α-cristobalite SiO2(101) at a hydroxyl coverage of 4.9 nm⁻² (one OH per silanol Si), reaction O-SiHCl2* + NH2 → O-SiCl2* + NH3 (hydrogen abstraction by a radical; following O-H* + SiHCl3 → O-SiHCl2* + HCl; the grafted Si is bonded to one O of the surface), 1.63 nm² cell by HSE06-D3(BJ)//r2SCAN+rVV10 with a CCSD(T) cluster correction (remark: not checked against measurements; no other adsorption site was searched) -> adsorption energy E_ads of the reactant (negative = exothermic) -0.03 eV
amorphous InGaZnO4 surface with 6.9 OH groups per square nanometer, reaction O-InMe(dmp)* + H2O → O-In(OH)(dmp)* + CH4 (co-reactant's ligand exchange; following O-H* + InMe2(dmp) → O-InMe(dmp)* + CH4; the grafted In is bonded to two O of the surface; dmp = 3-dimethylaminopropyl), 1.16 nm² cell by rev-vdW-DF2//r2SCAN+rVV10 (remark: not checked against measurements; one patch of a glass that a learned potential made) -> adsorption energy E_ads of the reactant (negative = exothermic) -0.77 eV, ΔE_rxn (separated reactants → separated products) -0.66 eV, overall reaction energy at the most favourable site found (isolated reactants → isolated products) -1.13 eV, ΔE_rxn from separated reactants to products still adsorbed on the surface -0.80 eV, desorption energy of the gas-phase product 0.15 eV
clean Si(001)-2×1, with one Sn atom in the nearest like top site that isn't bonded to the site, reaction GeH4(g) → GeH3* + H* (dissociative adsorption) at the two atoms of one dimer (bare Si and bare Si), 2.36 nm² cell by HSE06-D3(BJ)//r2SCAN+rVV10 (remark: not checked against measurements) -> E_ads before reaction (negative = bound) -0.51 eV, reaction energy from separated reactants to product -2.41 eV
Si(100)-(2×1):H with one H on each dimer atom, etch step Cl2(g) → Cl (on a further Si) + Cl (on the site's own Si and its neighbour Si), with the surface's Si-Si (the named bond) parted (the first reaction of Cl2 near the Si-Si dimer bond of (*Si)2(*SiH)SiCl), 1.18 nm² cell by RPBE//r2SCAN+rVV10 (remark: not checked against measurements) -> E_ads before reaction (negative = bound) 0.12 eV, reaction energy relative to the separated reactants -0.67 eV
Si(001) surface with a 2×1 surface unit cell and H termination, reaction Si2H6(g) + H* → SiH3* + SiH4(g) (exchange with a surface group; the two bonds swap partners) at a surface Ge atom next to Ge, 2.36 nm² cell by ωB97M-V//r2SCAN+rVV10 (remark: not checked against measurements) -> E_ads before reaction (negative = bound) -0.48 eV, ΔE_rxn from the separated reactants to the separated products -0.48 eV, reaction energy to the adsorbed product state, referenced to the separated reactants, before desorption -0.76 eV, desorption energy of the gaseous product 0.28 eV
Ge(001) surface with a 2×1 surface unit cell and Cl termination, reaction SiCl2(g) + Cl* → SiCl3* (insertion in a surface bond) at a surface Ge atom, 2.56 nm² cell by r2SCAN+rVV10 (remark: not checked against measurements) -> E_ads before reaction (negative = bound) -0.29 eV, reaction energy from separated reactants to product -2.24 eV
clean monoclinic HfO2(001) surface, etch step *Hf + *OH + HBr(g) → *Hf-Br + H2O(g) (HBr turning OH into H2O; once the site has reacted with 1 HBr), 1.06 nm² cell by r2SCAN+rVV10 (remark: not checked against measurements; the reference surface relaxed to a lower form; the surface is metastable, as it has a lower form) -> E_ads before reaction (negative = bound) -0.68 eV, ΔE_rxn (separated reactants → separated products) -0.15 eV, reaction energy to the adsorbed products, referenced to the separated reactants, excluding desorption -0.61 eV, product desorption energy 0.46 eV
otherwise H-covered 4H-SiC(000-1) with bilayer steps, reaction SiH2Cl2(g) → SiH2Cl* + Cl* (dissociative adsorption; SiH2Cl goes to the C atom and Cl to the Si atom) at an atom of a step's edge and a top atom bonded to it (bare Si and bare C), 2.62 nm² cell by ωB97M-V//r2SCAN+rVV10 (remark: not checked against measurements) -> E_ads before reaction (negative = bound) -0.56 eV, reaction energy from separated reactants to product -3.58 eV
β-Si3N4(0001) with 6.0 × 10¹⁴ F/cm² and 6.0 × 10¹⁴ NH/cm², etch step (*N)2(*NH)SiF + CH3F(g) → (*N)2SiF2 + *NH(CH3) (CH3F breaking the Si-N back bond (to *NH)), 1.50 nm² cell by r2SCAN+rVV10 (remark: not checked against measurements) -> adsorption energy E_ads before reaction (negative = exothermic) -0.41 eV, product energy relative to the separated reactants 1.95 eV